Computed values

Calculations on H2 adsorbed on amorphous SiO2 with 4.1 OH per nm², carrying the product of O-H* + Ru(C6H6)(chd) → O-Ru(C6H6)(chd·H)* (A = 1.45 nm², P = 10 Pa) with transition-state theory on r2SCAN+rVV10 (remark: not checked against measurements; one patch of a glass that a learned potential made; the precursor's own reaction is doubtful; the reference surface relaxed to a lower form; the slab has a lower form) yield a log10 of the equilibrium fractional coverage of the molecular (non-dissociated) precursor state at 250 °C, ignoring its reactions of -8.2.